Formula  Space group  Case  Theory  Result  experiment
(11-20) ZrHfSbAs surface  P-6m2, #187  5.8 Å film  HSE06  electron work function 4.08 eV  -
Sn₂InNi₂  Pmmn, #59  -  r2SCAN  atomic volume 18.0 Å³ per atom  -
Ni₂PtPdSi₂  P2₁/m, #11  -  r2SCAN  atomic volume 12.6 Å³ per atom  -
HfZr3Pd2  P4mm  -  r²SCAN-L  atomic volume 20.0 Å³ per atom  -
(010) Ti₂ZrSiO₈ surface  Cmmm, #65  9.7 Å film  N12  calculated direct band gap 1.131 eV  -
(010) GaZnAgSe₃ surface  Cm, #8  8.0 Å film  r2SCAN  ionization energy 5.88 eV  -
Ga₂ZnPdSc₄  R-3m, #166  -  PBEsol  elastic tensor component C33 186.5 GPa; elastic tensor component C44 38.82 GPa; Poisson's ratio from the Hill-averaged bulk and shear moduli 0.294; longitudinal wave speed cL in a polycrystal 5.229 km s⁻¹; polycrystalline transverse sound velocity 2.824 km s⁻¹; Debye temperature (elastic) 358.3 K  -
paraguanajuatite (Bi2Se3)  -  Ir substituting for Bi, 1 in every 14 substituted  RS-DDH  calculated maximum gap around the Fermi energy 0.584 eV; calculated highest occupied to lowest unoccupied eigenvalue gap 0.584 eV  undoped Bi2Se3 (tetradymite, R-3m): band gap 0.27 eV (298 K)